Simulation summary

Ta6MoRh (Cmmm), on the lattice of V6MoRh by HISS -> density of electronic states g(E) within roughly 0.2 eV on either side of the Fermi level 0.335 states/eV per atom
WSiGe (No. 153), on the lattice of TaSiGe by PBEsol (remark: without LO-TO splitting) -> highest-frequency Γ mode without LO–TO splitting 349 cm⁻¹
tetragonal AuCuO4Pb2 (P4/mmm), at the lattice parameters of Ba2CuAuO4 by MACE-MPA-0 (machine-learned potential) (remark: without LO-TO splitting) -> highest-frequency Γ mode without LO–TO splitting 543 cm⁻¹
Al$_7$As$_5$Sb$_2$ (No. 160) by PBEsol -> formation energy -0.3 eV/atom
Ga$_3$In$_4$N$_2$As$_5$ (No. 160) by r2SCAN -> calculated density 5.626 g/cm^3, avg. NN distance r$_{NN}$ 2.366 Å, cell length a 3.976 Å, c-axis lattice parameter 69.27 Å, avg. NN distance at the N site (4 neighbors) 2.295 Å
FeBr4 (Cmmm) by rVV10 -> volume 26 Å^3/atom
Na2CuPS4 (I-42m) by PBEsol+U -> calculated lowest direct band-gap energy E$_{dir}$ 1.655 eV
InIr$_3$ (No. 221), on the lattice of Pt3In by PBEsol (remark: without LO-TO splitting) -> highest-frequency Γ mode without LO–TO splitting 184 cm⁻¹
chalcopyrite CuBSe$_2$ by vdW-DF-cx -> volume 17 Å^3/atom
PtWNb$_6$ (No. 139) by r2SCAN+D3(BJ)+SOC -> calculated energy band gap 0.0 eV
Zn$_2$SSe (No. 156) by OFR2 -> volume 21 Å^3/atom
NiCoRhTi (No. 47) by PBEsol+SOC -> density of electronic states g(E) within roughly 0.4 eV on either side of the Fermi level 0.989 states/eV per atom, maximum spin magnetic moment on a single atom 1.125 μB, largest magnitude of the atomic orbital moment μ$_L$ 0.067 μB
Al$_2$Ca$_2$Se$_5$ (No. 164) by rVV10 -> formation energy -1.3 eV/atom
Zn$_5$HgCdTe$_7$ (No. 160) by r2SCAN -> frequency of the lowest Γ-point optical mode (negative values denote imaginary frequencies) 17.85 cm⁻¹
AuAlS2 (P2/c) by PET-OMat-S+D3(BJ) (machine-learned potential) -> frequency of the lowest Γ-point optical mode (negative values denote imaginary frequencies) 44.44 cm⁻¹
B$_2$NP (No. 115), +1.6% biaxial strain in the (001) plane by PET-OMat-S (machine-learned potential) -> Tr(κ$_L$)/3 at 300 K 53.56 W m⁻¹ K⁻¹, κ$_{ph}$(300 K) perpendicular to the c axis 55.76 W m⁻¹ K⁻¹, c-axis component of the lattice thermal conductivity tensor at 300 K 49.16 W m⁻¹ K⁻¹, directionally averaged lattice thermal conductivity at 300 K without isotope scattering 55.68 W m⁻¹ K⁻¹
HgAu$_2$GeTe$_4$ (No. 121) by OFR2 -> density of electronic states g(E) within roughly 0.2 eV on either side of the Fermi level 0.131 states/eV per atom
Ti2AgAl3 (Cmmm) by PET-OMat-S (machine-learned potential) -> bulk modulus B 104 GPa
GaNiCuBa (No. 160) by r2SCAN -> ρλ perpendicular to the c-axis 10.26 10⁻¹⁶ Ω m², product of resistivity and electron mean free path along the c direction 26.99 10⁻¹⁶ Ω m²
Cd$_8$Se$_3$Te$_5$ (No. 156) by r2SCAN (remark: without LO-TO splitting) -> highest-frequency Γ mode without LO–TO splitting 191 cm⁻¹
TiCdSeO$_6$ (No. 149), on the lattice of CdTiTeO6 by B3LYP -> frequency of the lowest Γ-point optical mode (negative values denote imaginary frequencies) 74.36 cm⁻¹
Ag$_2$CsI$_3$ (No. 71) by M06-SX -> electron band mass 0.24 m0
Co$_4$IrSc (No. 216) by PBEsol (remark: without LO-TO splitting) -> highest-frequency Γ mode without LO–TO splitting 360 cm⁻¹
GaLi$_3$Ca$_2$ (No. 8) by r2SCAN -> electron-phonon coupling strength λ 0.407, electron mean free path λ (300 K) 5.116 nm